[r2SCAN with hybrid band edges] GaN–a-BeZrO3 interface (remark: a learned potential made the glass): hole barrier = 1.187 eV
[r2SCAN with HSE06 band edges] CuSi3/a-ZrO2 (remark: a learned potential made the glass; doubtful): hole barrier = 4.074 eV
[r2SCAN with hybrid band edges] amorphous La0.8Dy0.2O1.5 on 4H-SiC (remark: a learned potential made the glass; 4f levels left out): hole barrier = 1.759 eV
[r2SCAN with hybrid band edges] amorphous Hf0.6Dy0.4O1.8 on 4H-SiC (remark: a learned potential made the glass; 4f levels left out): hole barrier = 2.373 eV
[r2SCAN with HSE06 band edges] Fe3Al on amorphous Al2O3 (remark: a learned potential made the glass; doubtful): hole barrier = 4.281 eV
[r2SCAN with HSE06 band edges] crystalline MoAlN2 on amorphous Al2O3 with 2 O/nm² between them (remark: a learned potential made the glass; doubtful): hole barrier = 4.167 eV
[r2SCAN+rVV10 with HSE06 band edges] Cu3Al(100) (Pmmn)/PbCl2(001) (Pnma) (remark: this method failed a lab check: a barrier's change between two metals on one substrate): hole barrier = 3.18 eV
[r2SCAN with HSE06 band edges] crystalline Mo3AlN4/a-HfSiO4 (remark: a learned potential made the glass; doubtful): hole barrier = 4.684 eV
[r2SCAN with HSE06 band edges] largely disordered Sc3Ti/a-ZrO2, with 4.5 interfacial O atoms per nm² (remark: a learned potential made the glass; doubtful): hole barrier = 4.368 eV
[r2SCAN with HSE06 band edges] Co3V on amorphous HfO2 (remark: a learned potential made the glass; doubtful): hole barrier = 3.799 eV
[r2SCAN with HSE06 band edges] crystalline NbPd/a-ZrO2, with 7 interfacial O atoms per nm² (remark: a learned potential made the glass; doubtful): hole barrier = 3.799 eV
[r2SCAN with HSE06 band edges] crystalline WZrN2/a-HfO2, with 4.5 interfacial O atoms per nm² (remark: a learned potential made the glass; doubtful): hole barrier = 3.524 eV